With revPBE, we obtain for the NiCoIrSi6 (100) surface (I4mm, No. 107) (t_film = 3.9 Å) a work function Φ of 4.33 eV.
With DFT-r2SCAN, we obtain for the (0001) surface of Pt2Ga3 (P-3m1) (21.0 Å film) a work function Φ of 4.50 eV.
With PBE+SOC, we obtain for the rock-salt LaAs (001) surface (t_film = 12.4 Å) a work function Φ of 3.66 eV.
With DFT-PBEsol, we obtain for the MoSi2-type CuHf2 (001) surface (I4/mmm, No. 139) (t_film = 22.3 Å) a work function Φ of 4.03 eV.
With DFT-PBE, we obtain for the TaFeN2 (11-20) surface (P-6m2, No. 187) (t_film = 5.9 Å) a work function Φ of 3.84 eV.
Calculations on the Al2Lu2GeSi (100) surface (Imm2, No. 44) (t_film = 4.0 Å) with RPBE+D3 yield a work function Φ of 3.65 eV.
Calculations on the TaCrO4 (100) surface (Cmmm, No. 65) (t_film = 13.0 Å) with optB88-vdW yield a work function Φ of 5.34 eV.
With DFT-r2SCAN, we obtain for the InAuO2 (10-10) surface (R-3m, No. 166) (t_film = 4.8 Å) a work function Φ of 5.67 eV.